orthorhombic Pd4Sb4Sr3 (space group Pmmm, No. 47), neutral Pd on the Sb site (10-fold site), pure-element reservoirs, 33-atom supercell by hybrid DFT (HSE06) (remark: doubtful: it includes the strain energy of another functional's geometry) → formation energy 1.68 eV
cubic MoNb2V (space group Fm-3m, No. 225) by SevenNet-0 (machine-learned potential) → lowest optical phonon at the zone centre (negative if imaginary) 51.22 cm⁻¹
rhombohedral Co3Fe2 (10-11) (space group R-3m, No. 166), t_film = 4.2 Å by DFT-PBEsol (remark: not the ground state) → net magnetic moment 2.11 μB per atom
AlB2-type TaB2 (space group P6/mmm), Y substituting for Ta, 12.5% Y by DFT-PBEsol → density of states within about 0.4 eV of the Fermi level 0.297 states/eV per atom